Within r2SCAN, PdPtAu2Cu2In2 (space group C222) is found to have a bulk modulus B$_{0}$ of 153 GPa. monoclinic barium strontium titanium selenide (BaSrTiSe$_{4}$) (space group P2$_{1}$/m, monoclinic) was studied in r2SCAN+SOC (remark: doubtful), where its harmonic average of the effective mass of holes over crystal directions equals 0.929 m0. Within mTASK, monoclinic magnesium metavanadate (MgV$_{2}$O$_{6}$) (space group C2/m, monoclinic) (-3.6% strain along [100], no Poisson relaxation) (remark: doubtful: a label or description may not fit the structure that was computed) is found to have a calculated bandgap energy of 3.62 eV. tetragonal barium palladium germanide (BaPdGe$_{3}$) (space group I4mm, tetragonal) (under 2 GPa) was studied in optB88-vdW, where its lowest optical-branch frequency at the BZ center (negative for an imaginary mode) equals 91.08 cm^-1.